Simulation summary

According to RPBE//r2SCAN+rVV10, the etch step (*O)SiF3 + HBr(g) → *OH + SiBrF3(g) (HBr breaking the last Si-O back bond; once the site has reacted with 2 HF) on hydroxylated α-cristobalite SiO2(101) (4.9 OH/nm², single silanols) (simulation box with 1.63 nm² in-plane area) (remark: r2SCAN+rVV10 missed its lab check on barriers; a higher saddle may lie on the way; the saddle covers only a later part of the step; the saddle covers only part of the step) has a backward activation energy E_a,b (adsorbed products as reference) of 1.23 eV.